Simulation summary

| Formula | System | Method | Remark | Total magnesium spin population [electrons] | Total oxygen spin population [electrons] | Total scandium spin population [electrons] |
|---|---|---|---|---|---|---|
| rock-salt magnesium oxide | Sc replacing Mg, charge 0, spin 1/2, about D4h symmetry | r2SCAN on HSE06 geometries | a mean over unlike nuclei or directions; another electronic state than HSE06's; not a gapped ground state in this method | 0.16 | 0.24 | 0.60 |